First-principles data

r2SCAN+rVV10 gives TbHg(100) deposited on magnesium aluminate (100) (remark: this method failed a lab check: work of separation) a W_sep of 2.04 J/m2.

r2SCAN+rVV10 gives molybdenum mononitride (10-10) deposited on sodium lutetium sulfide (10-14) (remark: this method failed a lab check: work of separation) a W_sep of 0.73 J/m2.

r2SCAN+rVV10 predicts that R-3c GaF3(10-14) on I-42d SiO2(100) has a W_sep of 1.53 J/m2 and an interface dipole potential of 1.79 eV.

r2SCAN+rVV10 gives Pbcn W2C(010) on R-3c AlF3(01-12) (remark: this method failed a lab check: work of separation) a W_sep of 1.07 J/m2.

r2SCAN+rVV10 predicts that hexagonal carbon(0001) deposited on tantalum arsenide (001) has a W_sep of 0.39 J/m2, a d_min (film–substrate) of 3.40 Å and a work function of the film minus that of the substrate of -0.08 eV.

r2SCAN+rVV10 gives niobium arsenide (001) deposited on BaMg2Bi2(0001) (remark: this method failed a lab check: work of separation) a W_sep of 0.62 J/m2.

r2SCAN+rVV10 gives magnesium germanium arsenide (101) deposited on magnesium germanium phosphide (101), lattice match 2 a W_sep of 0.92 J/m2 and an interface dipole energy of -0.08 eV.

r2SCAN+rVV10 gives Fd-3m Si(111) on Pnnm OsSb2(010) a W_sep of 1.90 J/m2 and an interface dipole potential of -0.18 eV.

r2SCAN+rVV10 predicts that Bi2MoO6(120) deposited on trigonal silica(10-10) has a W_sep of 1.61 J/m2 and an interface dipole potential of -0.52 eV.

r2SCAN+rVV10 predicts that P63/mmc InGaO3(0001) on P3121 GeO2(10-10) has a W_sep of 1.57 J/m2 and an interface dipole potential of -1.14 eV.

r2SCAN+rVV10 predicts that trigonal silica(10-10) deposited on palladium tetrafluoride (100) has a W_sep of 1.69 J/m2.

r2SCAN+rVV10 predicts that lead telluride (100) deposited on zinc thioaluminate (100) has a W_sep of 0.54 J/m2, a d_min (film–substrate) of 2.51 Å and an interface dipole potential of -0.35 eV.

r2SCAN+rVV10 gives trigonal silica(10-10) deposited on hexagonal gallium nitride (10-10) a W_sep of 1.55 J/m2 and an interface dipole potential of 1.48 eV.

r2SCAN+rVV10 predicts that magnesium silicon arsenide (001) deposited on AlGaAs2(001) [zincblende (100)], lattice match 3 has a W_sep of 2.37 J/m2.

r2SCAN+rVV10 predicts that niobium phosphide (001) deposited on AlGaAs2(100) [zincblende (110)] (remark: this method failed a lab check: work of separation) has a W_sep of 1.24 J/m2.

r2SCAN+rVV10 predicts that palladium diantimonide (111) deposited on magnesium stannide (111) (remark: this method failed a lab check: work of separation) has a W_sep of 1.17 J/m2.